Computed values

formula & space group & system & functional & result & experiment \\
\hline
L12 TaCo3 & Pm-3m & -3% biaxial strain in the (111) plane & PBEsol & lattice constant a 3.537 Å; density 13.45 g/cm³; mean distance to the nearest neighbour 2.461 Å; shortest distance from Co to its first shell of neighbours 2.461 Å; longest distance from Co to its first shell of neighbours 2.541 Å; strain normal to the (111) plane 1.694 % & unstrained TaCo3 (α, Cu3Au type, Pm-3m): density = 12.25 g/cm³ (X-ray density, metastable phase, X-ray diffraction); unstrained TaCo3 (α, fcc, Pm-3m): a = 3.647 Å \\
Al2GaIn3N6 & P3m1, no. 156 & [1-100] axis strained uniaxially by +1.5% & PBEsol & lattice constant a 3.359 Å; lattice constant c 32.65 Å; density 5.807 g/cm³; mean distance to the nearest neighbour 1.980 Å; shortest distance from Ga to its first shell of neighbours 1.926 Å; longest distance from Ga to its first shell of neighbours 2.026 Å & - \\
CoCu6Ni2Pt3 & Pmm2, no. 25 & (100) biaxial strain, ε = -2.4% & PBEsol & lattice constant a 2.700 Å; lattice constant b 12.41 Å; lattice constant c 4.279 Å; density 13.24 g/cm³; mean distance to the nearest neighbour 2.493 Å; shortest distance from Ni to its first shell of neighbours 2.484 Å & - \\
Bi4CaMgMn2 & Pmm2, no. 25 & under 6 GPa & PBEsol & lattice constant a 4.341 Å; lattice constant b 4.344 Å; lattice constant c 9.460 Å; density 9.402 g/cm³; mean distance to the nearest neighbour 2.899 Å; shortest distance from Mg to its first shell of neighbours 3.021 Å & - \\
O8Si3Ti & R3m, no. 160 & - & PBEsol & lattice constant a 5.380 Å; lattice constant c 26.95 Å; density 1.918 g/cm³; mean distance to the nearest neighbour 1.630 Å & - \\
GeO2 (germania) & C222_1, no. 20 & (001) biaxial strain, ε = +1% & PBEsol & lattice constant a 5.084 Å; lattice constant b 9.116 Å; lattice constant c 8.599 Å; density 3.487 g/cm³; mean distance to the nearest neighbour 1.739 Å; shortest distance from O to its first shell of neighbours 1.726 Å & unstrained GeO2 (phase not stated): density = 4.228 g/cm³ (given as specific gravity) \\
BaCaHfO6Zr & Pmmm, no. 47 & - & PBEsol & lattice constant a 4.123 Å; lattice constant b 5.837 Å; lattice constant c 5.842 Å; density 6.415 g/cm³; mean distance to the nearest neighbour 2.227 Å; shortest distance from Hf to its first shell of neighbours 2.054 Å & - \\
MnPdCo2 & P4mm & +0.75% uniaxial strain along [001] & PBE & lattice constant a 2.779 Å; lattice constant c 13.19 Å; density 9.103 g/cm³; mean distance to the nearest neighbour 2.519 Å; shortest distance from Co to its first shell of neighbours 2.415 Å; longest distance from Co to its first shell of neighbours 2.948 Å & - \\